CoHfNi$_4$ [No. 216], neutral Hf vacancy, 24-atom cell, from the pure elements
functional: DFT (PBEsol)
defect formation energy: 5.59 eV